Formula & Symmetry & Case & Functional & Remark & Result \\
\hline
InGaP2 & P3m1 & - & DFT (PBEsol) & - & formation energy -0.3 eV/atom \\
alpha′-Ag3In & Pm-3m & (111) surface, 4.9 Å film & r²SCAN+D4 & doubtful & density of states within about 0.2 eV of the Fermi level 0.299 states/eV per atom \\